Formula  Symmetry  Case  Theory  Remark  Result
Pb7STe6  C2/m  -  r2SCANh  -  calculated maximum gap around the Fermi energy 1.290 eV; calculated gap between the highest occupied and lowest unoccupied levels 1.290 eV
Ca4 N1 Pd2  I4/mmm  -  hybrid DFT (HSE06)  -  density of states N(E) averaged over approximately E_F ± 0.2 eV 0.399 states/eV per atom
ordered Mg₀.₄Cd₀.₂Zn₀.₄S  I4̄m2  As-on-S substitution (As_{S}) (next to 2 Cd and 2 Mg), 1 in every 25 substituted  r2SCAN+D4  -  total magnetization of the cell 1 Bohr magnetons; maximum spin magnetic moment on a single atom 0.373 Bohr magnetons
(101)-oriented Fe4 Hf5 Pd1 surface  P4/mmm  film thickness 9.1 Å  DFT (PBEsol)  -  density of states N(E) averaged over approximately E_F ± 0.2 eV 0.820 states/eV per atom
Ta2RuNiSi2  R3m  -  SCAN+rVV10  -  calculated bandgap 0.90 eV
Pb1 S1 Se2 Sn2  I4/mmm  neutral S-site vacancy (V_{S}), relative to the pure elements, supercell of 30 atoms  DFT (LDA)  doubtful: it includes the strain energy of another functional's geometry  E_f 2.64 eV
Br6 Na1 Rb2 Sc1  I4/m  -  DD-RSH-CAM  -  calculated maximum gap around the Fermi energy 6.689 eV; calculated gap between the highest occupied and lowest unoccupied levels 6.689 eV
(111)-oriented In2 Mg6 N1 surface  Fm3̄m  film thickness 15.3 Å  DFT (PBEsol)  -  E_surf 0.67 J m⁻²